Crystal	Symmetry	Theory	Θ<sub>D</sub> (elastic) [K]
MgZnSeTe	R3m	DFT (PBEsol)	222.6
TiRhAu	C2/c	DFT (PBEsol)	280.5
Al<sub>4</sub>P<sub>2</sub>AsSb	Amm2	PET-OMAD-S (machine-learned potential)	377.7
TiVGe	P-62m	SevenNet-0 (machine-learned potential)	344.8
La<sub>2</sub>Ag<sub>2</sub>Al	Immm	DFT (PBEsol)	175.0
Mg<sub>4</sub>NbS<sub>5</sub>	I4/m	DFT (PBEsol)	447.9
Ti2CAs	R3m	DFT (PBEsol)	518.8
W<sub>2</sub>GeP	P4mm	DFT (PBEsol)	457.7
YAlWO6	P312	DFT (PBEsol)	511.3
Zr<sub>4</sub>RhCu	Cmmm	DFT (PBEsol)	325.9
YSc2In2N5	Imm2	DFT (PBEsol)	597.2
InGa<sub>2</sub>Sb<sub>3</sub>	C222<sub>1</sub>	DFT (PBEsol)	230.2